Compound	Symmetry	Case	Method	Result
half-Heusler PtSnZr	-	-	r²SCAN	lowest optical phonon at the zone centre (negative if imaginary) 165.3 cm⁻¹; mean lattice thermal conductivity at 300 K 16.49 W/(m K); mean lattice thermal conductivity at 300 K with a single isotope of each element 17.39 W/(m K)
monoclinic AlInO6Y2	Cm	-3% equibiaxial strain in (100), other strain components zero	PET-MAD-S 1.6 (machine-learned potential)	lowest optical phonon at the zone centre (negative if imaginary) 89.96 cm⁻¹